DFT results

Cr3Rh4Ge (I4/mmm) / r²SCAN (remark: metallic, and in good metals electrons carry most of the heat) / Pugh's ratio B/G 2.00 / longitudinal wave velocity 5.81 km s⁻¹ / transverse acoustic velocity 3.19 km s⁻¹ / average acoustic velocity 3.55 km s⁻¹ / characteristic Debye temperature Θ 443 K / κ_min 1.2 W/mK
Pd6PtIn (C2/m) / r²SCAN (remark: metallic, and in good metals electrons carry most of the heat) / Pugh's ratio B/G 3.57 / longitudinal wave velocity 4.44 km s⁻¹ / transverse acoustic velocity 2.01 km s⁻¹ / average acoustic velocity 2.26 km s⁻¹ / characteristic Debye temperature Θ 271 K / κ_min 0.76 W/mK
La2CuGa7 (P4mm) / r²SCAN (remark: metallic, and in good metals electrons carry most of the heat) / Pugh's ratio B/G 1.89 / longitudinal wave velocity 4.41 km s⁻¹ / transverse acoustic velocity 2.46 km s⁻¹ / average acoustic velocity 2.73 km s⁻¹ / characteristic Debye temperature Θ 301 K / κ_min 0.71 W/mK
Ta4Ru5Rh (C2/m) / r²SCAN (remark: metallic, and in good metals electrons carry most of the heat) / Pugh's ratio B/G 2.34 / longitudinal wave velocity 5.48 km s⁻¹ / transverse acoustic velocity 2.86 km s⁻¹ / average acoustic velocity 3.20 km s⁻¹ / characteristic Debye temperature Θ 383 K / κ_min 1.0 W/mK
Mg12In3Bi (P4/mmm) / r²SCAN (remark: metallic, and in good metals electrons carry most of the heat) / Pugh's ratio B/G 2.08 / longitudinal wave velocity 4.34 km s⁻¹ / transverse acoustic velocity 2.35 km s⁻¹ / average acoustic velocity 2.62 km s⁻¹ / characteristic Debye temperature Θ 276 K / κ_min 0.63 W/mK
CaLaMgNbO6 (Cm) / r²SCAN / Pugh's ratio B/G 1.89 / longitudinal wave velocity 6.97 km s⁻¹ / transverse acoustic velocity 3.88 km s⁻¹ / average acoustic velocity 4.32 km s⁻¹ / characteristic Debye temperature Θ 557 K / κ_min 1.5 W/mK
CaHfSb2 (R-3m) / r²SCAN+rVV10 (remark: metallic, and in good metals electrons carry most of the heat) / Pugh's ratio B/G 1.68 / longitudinal wave velocity 4.00 km s⁻¹ / transverse acoustic velocity 2.30 km s⁻¹ / average acoustic velocity 2.56 km s⁻¹ / characteristic Debye temperature Θ 252 K / κ_min 0.52 W/mK
Ga2GeSe (I-42d) / r²SCAN / Pugh's ratio B/G 1.67 / longitudinal wave velocity 4.59 km s⁻¹ / transverse acoustic velocity 2.65 km s⁻¹ / average acoustic velocity 2.94 km s⁻¹ / characteristic Debye temperature Θ 305 K / κ_min 0.67 W/mK